DFT results

PBE run on C2K2Pt [P-3m1], (0001)-plane biaxial strain: -2% finished: volume per atom = 23.4 Å³/atom
PBE run on CGe8Si7 [Cm], P = 2 GPa finished: volume per atom = 20.1 Å³/atom
PBE run on Bi2STe2, freestanding sheet (remark: doubtful) finished: ionization potential (IP) = 6.18 eV
PBE run on MoN2Ta [P63/mmc], (10-10)-plane biaxial strain: -1.5% finished: average DOS within approximately ±0.2 eV of the Fermi level = 0.273 states/eV per atom, strain energy = 11.93 meV per atom, mean in-plane stress σ∥ (positive = tensile) = -12.07 GPa